Computed values

rVV10 gives HfZr3Se6Te2 in P3m1 a B0 of 33 GPa.
PET-OMat-S (machine-learned potential) predicts that HfTiMoCu in P4mm has a B0 of 135 GPa.
DFT (PBEsol) predicts that LiScO2 in I-42d has a B0 of 74 GPa.
hybrid DFT (HSE06) predicts that PtCoSi in F-43m has a B0 of 224 GPa.